## CsRbOsO₄ (space group No. 82)
DFT (PBEsol) results
calculated smallest valence-to-conduction band gap at the same k-point: 1.520 eV

## Nb₅Mo (space group No. 164)
hybrid DFT (HSE06) results
electronic DOS in a window of about ±0.2 eV centered on the Fermi energy: 0.958 states/eV per atom

## Cu2CrGeSe4 (space group I-42m), -3% biaxial strain in the (001) plane
DFT (PBEsol) results
electronic DOS in a window of about ±0.2 eV centered on the Fermi energy: 0.531 states/eV per atom
spin polarisation near the Fermi level: 46.46 %
largest atomic spin magnetic moment: 2.949 μ_B
energy relative to the unstrained structure: 5.934 meV atom⁻¹
mean in-plane stress (negative in compression): -1.401 GPa

## Ni₂CoCuSn₄ (space group No. 164)
MACE-MPA-0 (machine-learned potential) results
average volume per atom: 17.8 Å³ per atom

## Cs₂NiTeO₆ (space group No. 164), at a pressure of 16 GPa
evGW@r2SCAN results
calculated smallest valence-to-conduction band gap at the same k-point: 5.061 eV

## Ba₂SnP₂ (space group No. 71)
MACE-MPA-0 (machine-learned potential) results
G_VRH: 23.04 GPa
Young's modulus (Voigt–Reuss–Hill average): 59.12 GPa
Poisson's ratio (Voigt–Reuss–Hill average): 0.283
polycrystalline longitudinal sound velocity: 3.809 km s⁻¹
S-wave velocity of the polycrystalline material: 2.096 km s⁻¹
elastic-constant Debye temperature TD: 226.8 K

## BaOsFeO₆ (space group No. 162)
DFT (PBEsol) results
lattice constant a: 5.150 angstrom
cell length c: 11.16 angstrom
crystal density: 6.210 g/cc
average nearest-neighbor distance: 1.976 angstrom

## Al₄NAsSb₂ (space group No. 156)
DFT (PBEsol) results
electronic DOS in a window of about ±0.2 eV centered on the Fermi energy: 0.183 states/eV per atom

## Ba₃Pb₅O₈ (space group No. 107)
DFT (r2SCAN) results
lattice constant a: 8.573 angstrom
cell length c: 8.781 angstrom
crystal density: 8.111 g/cc
average nearest-neighbor distance: 2.352 angstrom

## Sr2CaPBi (space group P4/mmm), at 1.5 GPa
SOGGA results
average volume per atom: 33.3 Å³ per atom

## La₄GeAsTe₂ (space group No. 10), -0.5% isotropic strain within the (010) plane
DFT (r2SCAN) results
longest Te bond length in the first coordination shell: 3.306 angstrom
strain along the (010) plane normal: 0.357 %

## Sr₂MgH₆ (space group No. 164), uniaxially strained by -1% along [11-20]
DD-PBE0 results
calculated band gap: 4.13 eV

## C6H6BIO2 (space group P-1), at 1.5 GPa
DD-r2SCANH results
calculated smallest valence-to-conduction band gap at the same k-point: 5.462 eV

## MgB₂GeO₆ (space group No. 148), at a pressure of 4 GPa
DFT (r2SCAN) results
strong-absorption onset (α = 10 μm⁻¹): 6.687 eV
optical reflectivity at a wavelength of 589 nm: 7.847 %
optical constant n at 589 nm: 1.778
extinction coefficient κ (λ = 589 nm): 0.000
optical constant n at 193 nm: 2.084
extinction coefficient κ (λ = 193 nm): 0.086

## PtTaS₂Te₂ (space group No. 156)
r2SCAN+D3(BJ) results
crystal density: 8.354 g/cc
average nearest-neighbor distance: 2.552 angstrom
lattice constant a: 3.658 angstrom
cell length c: 11.93 angstrom
average distance from the Pt site to its 3 nearest neighbors: 2.449 angstrom

## SnSiO₃ (space group No. 160)
BLYP+D3(BJ) results
remark: doubtful
S-wave velocity of the polycrystalline material: 4.447 km s⁻¹
elastic-constant Debye temperature TD: 675.4 K